Formula	Space group	Theory	Remark	Mean distance from the Sb site to its first shell of neighbours [Å]
BaSb2O6	C2/c, No. 15	r2SCAN meta-GGA	-	2.005
Sb4S2Se3Te	Pm, No. 6	rev-vdW-DF2	-	2.863
Al3B5N5Sb3	P3m1, No. 156	r2SCAN+rVV10	doubtful: the result may have an error that comes from the set-up or the analysis	2.776
Ir2Sb3N	P21	r2SCAN meta-GGA	doubtful: the result may have an error that comes from the set-up or the analysis	2.645
Ga6SbN2As5	Cm, No. 8	r2SCAN meta-GGA	-	2.652